DFT results

compound & space group & case & method & remark & result & measured \\
\hline
S1 Se7 Zn8 & R3m & neutral Se vacancy defect (site 5 of 7), 48-site supercell & r2SCAN & - & calculated largest energy gap near the Fermi level 1.854 eV; calculated energy gap between occupied and unoccupied states 1.854 eV & - \\
F6 Mn1 Sn1 & P-1 & Mn-site Fe, 1 out of 4 & PBEsol & doubtful & calculated largest energy gap near the Fermi level 0.987 eV & - \\
Hf2 S10 Sn1 Zr2 & P-1 & - & HSE06+D3(BJ) & - & calculated largest energy gap near the Fermi level 1.534 eV; calculated energy gap between occupied and unoccupied states 1.534 eV & - \\
K2 Li2 Te4 Zr1 & C222 & Zr-site vanadium, 1 out of 4 & PBEsol & doubtful & calculated largest energy gap near the Fermi level 0.420 eV & - \\
Ba1 Mg2 Sb2 & I4/mmm & - & HSE06 & - & calculated largest energy gap near the Fermi level 0.857 eV; calculated energy gap between occupied and unoccupied states 0.857 eV & - \\
silver sesquioxide & Fdd2 & - & BLYP & - & calculated largest energy gap near the Fermi level 0.482 eV; calculated energy gap between occupied and unoccupied states 0.482 eV & - \\
C2 Si1 Ti1 & P63mc & Si-site Sb, 1 out of 8 & PBEsol & - & calculated largest energy gap near the Fermi level 1.003 eV; calculated energy gap between occupied and unoccupied states 0.000 eV & - \\
As1 S2 Sb2 & C2/m & - & mTASK & - & calculated largest energy gap near the Fermi level 0.749 eV; calculated energy gap between occupied and unoccupied states 0.749 eV & - \\
As2 Ga4 P1 Sb1 & Amm2 & - & HSE06 & - & calculated largest energy gap near the Fermi level 0.500 eV; calculated energy gap between occupied and unoccupied states 0.500 eV & - \\
Ru3 Si2 Ta2 & R3m & - & LDA & - & calculated largest energy gap near the Fermi level 0.213 eV; calculated energy gap between occupied and unoccupied states 0.213 eV & - \\
Ge1 Si4 Sn5 & Cm & Si-site P (next to 4 Sn), 1 out of 12 & r²SCAN+rVV10 & - & calculated largest energy gap near the Fermi level 0.334 eV; calculated energy gap between occupied and unoccupied states 0.000 eV & - \\
Al1 Ge1 O5 Y1 & Pbam & - & r²SCANh & - & calculated largest energy gap near the Fermi level 5.836 eV; calculated energy gap between occupied and unoccupied states 5.836 eV & - \\
ilmenite-type zinc metagermanate & - & Zn-site Co, 1 out of 8 & evGW@r²SCAN & - & calculated largest energy gap near the Fermi level 3.793 eV; calculated energy gap between occupied and unoccupied states 3.793 eV & - \\
Al1 B2 In1 P4 & Pmm2 & In-site Zn, 1 out of 4 & HSE06 & doubtful: the k-points may have missed a band edge, or a crossing of bands & calculated largest energy gap near the Fermi level 0.583 eV & - \\
potassium chromium disulfide & R3m & - & MGGAC & - & calculated largest energy gap near the Fermi level 2.225 eV; calculated energy gap between occupied and unoccupied states 2.225 eV & - \\
Na2ScAgF6 & R3 & neutral Ag-on-Na antisite (site 1 of 2), 30-atom cell & evGW0@r²SCAN & - & calculated largest energy gap near the Fermi level 6.329 eV; calculated energy gap between occupied and unoccupied states 6.329 eV & - \\
cubic scandium(III) oxide & Ia-3 & O-site Br, 1 out of 24 & r2SCAN & - & calculated largest energy gap near the Fermi level 3.206 eV; calculated energy gap between occupied and unoccupied states 0.952 eV & undoped Sc2O3 (Ia-3): band gap = 5.7 eV \\
Ca1 Hf1 K2 Se4 & P2/m & K-site Rb (site 2 of 2), 1 out of 8 & HSE06 & - & calculated largest energy gap near the Fermi level 1.744 eV; calculated energy gap between occupied and unoccupied states 1.744 eV & - \\
high-temperature tetragonal niobyl phosphate & - & Nb-site Ta, 1 out of 4 & HSE06 & - & calculated largest energy gap near the Fermi level 4.864 eV; calculated energy gap between occupied and unoccupied states 4.864 eV & - \\
Cd3Hg3S4Se2 & P3m1 & neutral Se vacancy (next to 4 Hg), 36-atom cell & r2SCAN & doubtful & calculated largest energy gap near the Fermi level 0.837 eV & - \\
Ba2 S2 Te2 Zr1 & I4/mmm & neutral He at an interstitial site, 35-site supercell & HSE06 & - & calculated largest energy gap near the Fermi level 0.614 eV; calculated energy gap between occupied and unoccupied states 0.614 eV & - \\
wolframite-type indium orthovanadate & P2/c & In-site Ni, 1 out of 4 & DD-r²SCANH & doubtful & calculated largest energy gap near the Fermi level 1.568 eV & - \\
sodium manganese orthosilicate & Pc & neutral Na vacancy defect (site 2 of 2), 32-site supercell & DD-r²SCANH & - & calculated largest energy gap near the Fermi level 3.530 eV; calculated energy gap between occupied and unoccupied states 1.516 eV; total magnetization of the cell 19 μ_B; largest local spin magnetic moment μ_spin 4.278 μ_B & - \\
1T-titanium disulphide & - & S-site F, 1 out of 18 & HSE06 & - & calculated largest energy gap near the Fermi level 0.782 eV; calculated energy gap between occupied and unoccupied states 0.000 eV & undoped TiS2 (C6, P-3m1): optical gap = 0.7 eV (298 K, Ti1+xS2, x near 0) \\